Formula & System & Functional & Remark & Isotropic hyperfine interaction with the oxygen-17 nucleus [MHz] & Oxygen-17 anisotropic hyperfine constant b, defined by A∥ = a + 2b [MHz] \\
\hline
baddeleyite-type HfO2 & N-Si pair (NO–SiHf), charge +2, spin 1/2, on the O site with 3 Hf at a mean 2.08 Å, about C1 symmetry, nucleus: O with 3 Hf at 2.04 to 2.12 Å, 2.61 Å from the atom with the most spin & r2SCAN on HSE06 geometries & in a test radical the isotropic part was over 25% off the all-electron value & -16.8 & -4.04 \\
α-quartz SiO2 & O-O pair (O_i–O_i), charge 0, spin 1, about C1 symmetry, nucleus: O with 2 Si at 1.61 to 1.62 Å, 3.2 Å from the atom with the most spin & r2SCAN on HSE06 geometries & in a test radical the isotropic part was over 25% off the all-electron value & -1.60 & -1.13 \\